{"compound": "HCO* on CH2CHCH2-precovered Rh(111), 3.0 CH2CHCH2 nm⁻²", "system": "in-plane cell area 1.01 nm²", "method": "rev-vdW-DF2", "shortest bond from adsorbate C to surface Rh [Å]": 2.06, "shortest bond from adsorbate O to surface Rh [Å]": 2.09, "C-H bond length within the adsorbate [Å]": 1.11, "C-O bond length within the adsorbate [Å]": 1.30}